Simulation summary

Task: estimate the r2SCAN+rVV10 result for the reaction O-H* + Si(OMe)4 → O-Si(OMe)3* + MeOH (first ligand exchange) on non-crystalline SiO₂ with 4.1 surface OH per nm² (surface supercell of 1.45 nm²) (remark: one patch of a glass that a learned potential made).
Answer: Si-O bond length of the newly formed bond in the product 1.64 Å and H-O bond length of the newly formed bond in the product 0.96 Å

Task: estimate the r2SCAN+rVV10 result for the reaction SiMe3(OMe) → SiMe3* + OMe* (with further changes of bonds; SiMe3(OMe) = methoxytrimethylsilane) on non-crystalline HfO₂ with 6.7 surface OH groups per square nanometer (supercell area of 1.19 nm²) (remark: one patch of a glass that a learned potential made; other bonds change too).
Answer: length of the new Si-O bond in the product 1.64 Å and length of the new O-Hf bond in the product 2.31 Å